Within HSE06 on r2SCAN geometries, an O atom (bonded to 3 Ga; to 1 In and 3 Ga without the defect; 2.79 Å from the defect) at an O vacancy (charge +2; the missing O was bonded to 1 In, 1 Ga and 1 Zn; nearest metals Ga at 2.3 Å, In at 2.5 Å, Zn at 2.7 Å, Ga at 2.7 Å and Ga at 3.2 Å) in amorphous InGaZnO4 (remark: such values missed their lab check; a learned potential made the glass) is found to have a ¹⁷O C_Q of 3.92 MHz.